Simulation summary

ωB97M-V/C-PCM//B3LYP-D4 run on the aqueous cleavage of the In-As bond of In(OH)2(H2O)-AsH2 (a cluster model of InAs) by acetic acid, 3 further explicit waters, etchant at 1 mol/L, an alternative to the lowest path found, a path on which the metal first binds the new group (remark: this method missed its lab check; the vibrations don't confirm a saddle; the metal has fewer neighbors than in many solids, so may react far more easily than its film; the metal may hold too few waters; ωB97M-V's barriers on metals are below measured ones) finished: Gibbs free energy of activation ΔG‡ at 25 °C for the greatest climb from the reactants or any previously reached minimum = 125.7 kJ/mol
PBE0-D3(BJ)/SMD//B3LYP-D4 run on aqueous reaction of H2SO4 with Si(NHSiH3)2(OH)–NHSiH3 (a molecular model of silicon nitride) to cleave the Si–N linkage, associative alternative to the most favorable pathway found, 1 M etchant as a preformed complex, 3 added explicit waters (remark: this method missed its lab check; ωB97M-V's Si-N barriers are far below those from measured etch rates) finished: Gibbs free energy of activation ΔG‡ at 25 °C for the greatest climb from the reactants or any previously reached minimum = 30.6 kJ/mol